Computed values

RPBE predicts that diffusion of nitrogen along the Σ3 (111)[1-10] symmetrical tilt grain boundary in body-centered cubic tantalum (remark: the same calculation in r2SCAN missed its lab check) has a segregation energy relative to the most stable site in bulk Ta (negative = favourable) of -0.61 eV.